Calculated properties

Calculations on the lutetium indium oxide Lu6In2O in Fm-3m with HSE06 yield an average DOS within approximately ±0.2 eV of the Fermi level of 0.719 states/eV per atom.